First-principles data

cubic ScCo₃B (space group Pm3̄m, #221) by PBEsol → mean density of states in a window of roughly ±0.2 eV centred on EF 0.468 states/eV per atom, spin polarisation of the electronic states near the Fermi level -60.07 %, Hill shear modulus 110.9 GPa, modulus of elasticity (Hill average) 281.6 GPa, second-order elastic constant C11 433.4 GPa, second-order elastic constant C12 89.31 GPa
cubic Nb₃WO₈ (space group Pm3̄m, #221), under uniaxial strain of +1.6% in the [111] direction by LDA → mean density of states in a window of roughly ±0.4 eV centred on EF 1.017 states/eV per atom, strain energy Es 1.047 meV per atom, uniaxial stress σ (positive in tension) 2.599 GPa
MnGaSi (space group I4/mmm), +2% biaxial strain in the (001) plane by r²SCAN → lowest zone-center optical phonon frequency (negative if imaginary) 87.62 cm-1
Cd8S2Te3Se3 (space group P1) by optPBE-vdW → hole effective mass (harmonic mean over directions) 0.182 m_0, alloy formation enthalpy from the Pmn21 parent compounds Cd₄SSe₃ and Cd₄STe₃ 4.852 meV per atom
orthorhombic strontium stannate (SrSnO₃) (space group Imma, #74) by PBEsol → lowest zone-center optical phonon frequency (negative if imaginary) 79.05 cm-1, average high-frequency dielectric constant 4.469, long-wavelength index of refraction (isotropic average) 2.114
tetragonal Mg₂LiInS₄ (space group I4̄2m, #121) by r²SCAN → calculated band gap 3.29 eV
cubic HfPd₃ (space group Pm3̄m, #221) by PBEsol+SOC → mean density of states in a window of roughly ±0.4 eV centred on EF 0.476 states/eV per atom
tetragonal MgScMn₂Al (space group I4̄m2, #119) by PBEsol → mean density of states in a window of roughly ±0.4 eV centred on EF 0.890 states/eV per atom, spin polarisation of the electronic states near the Fermi level 17.16 %, frequency of the highest optical mode at Γ in the computed cell 386.8 cm-1, maximum local spin moment 1.008 Bohr magnetons
tetragonal InGa₂AlP₄ (space group P4̄2m, #111), biaxial ε∥ = -0.5%, (001) plane by MS2 → strain energy Es 0.488 meV per atom, average in-plane stress (tensile positive) -0.648 GPa
Heusler GdPd₂In, under biaxial strain of +2% in the (001) plane, other dimensions fixed by r²SCAN → lowest zone-center optical phonon frequency (negative if imaginary) 54.13 cm-1
trigonal AlB₂N₃ (space group P3m1, #156) by LDA → mean atomic volume 7.2 Å3/atom
cubic Ca₂Rh (space group Fm3̄m, #225) by r²SCAN → mean atomic volume 27.2 Å3/atom
tetragonal RhAg₄ (space group I4/m, #87) by r²SCAN → mean atomic volume 16.5 Å3/atom
Ti2Ga3N5 (space group Imm2) by HSE06 → mean atomic volume 11.7 Å3/atom
Zr2PdNiCu2In2 (space group P-4m2) by r²SCAN → 300 K lattice-scattering resistivity in the basal plane 29.29 μΩ cm, c-axis electron-phonon resistivity at 300 K 32.38 μΩ cm, electron-phonon coupling parameter 0.305, electron mean free path λ (300 K) 6.750 nm
orthorhombic Cs₂PbBrI₃ (space group Immm, #71) by r²SCAN → hole effective mass (harmonic mean over directions) 0.314 m_0
rhombohedral CdAl₄P₄Te (space group R3m, #160) by HSE06 → calculated band gap 0.85 eV
BTe (space group R-3m) by r2SCAN+D3(BJ) → mean atomic volume 20.7 Å3/atom
MgHf2Au3 (space group P4/mmm) by HSE06 (remark: without LO-TO splitting) → maximum zone-center phonon frequency (no LO-TO splitting) 222 cm-1
CuAgB2S4 (space group I-4) by HSE06 → a 5.257 Å, cell length c 8.798 Å, ρ 4.389 g cm⁻³, average distance from each atom to its closest neighbor 2.061 Å, shortest S–neighbor distance in the first coordination shell 1.938 Å, maximum first-shell bond length around sulfur 1.953 Å
tetragonal Ti₂Pt (space group I4/mmm, #139) by PBEsol → mean atomic volume 15.5 Å3/atom
CsH2I (space group Pmmn), +0.8% biaxial strain in the (001) plane by evGW@r2SCAN (remark: doubtful: the differences between the cells may be largely numerical noise or rounding) → calculated minimum direct band gap 8.057 eV
orthorhombic TiGa (space group Pnma, #62) by HSE06 → calculated band gap 0.00 eV
cubic TiRuFeGe (space group F4̄3m, #216), under uniaxial strain of +3% in the [001] direction by HSE06 → calculated minimum direct band gap 1.330 eV, strain energy Es 11.87 meV per atom, uniaxial stress σ (positive in tension) 9.699 GPa
SrCaTi2SnO8 (space group Cm) by LAK (remark: doubtful: it includes the strain energy of another functional's geometry) → heat of formation -3.10 eV atom⁻¹
CoMoN2 (space group P63mc) by MS-PBEl → calculated band gap 0.00 eV
monoclinic Cs₂ThPbSeS₃ (space group Pm, #6) by PBEsol → heat of formation -1.39 eV atom⁻¹
Al4PAs3 (space group P-4m2) by PET-OMAD-S (machine-learned potential) → Hill shear modulus 37.19 GPa, modulus of elasticity (Hill average) 94.96 GPa, second-order elastic constant C11 128.5 GPa, second-order elastic constant C12 29.96 GPa, second-order elastic constant C13 54.25 GPa, second-order elastic constant C33 103.9 GPa
tetragonal Ga₂Se₂Te (space group I4₁md, #109), [001] axis strained by +1%, remaining dimensions unchanged by HSE06 → calculated band gap 2.62 eV
orthorhombic W₃TiSe₄Te₄ (space group Pmm2, #25) by r2SCAN+rVV10 → mean atomic volume 23.7 Å3/atom
cubic HfFe₅ (space group F4̄3m, #216) by HSE06 → lowest zone-center optical phonon frequency (negative if imaginary) 155.9 cm-1
trigonal InAl₃P₃Bi (space group P3m1, #156), P = 3 GPa by r2SCAN+D3(BJ) → mean atomic volume 23.1 Å3/atom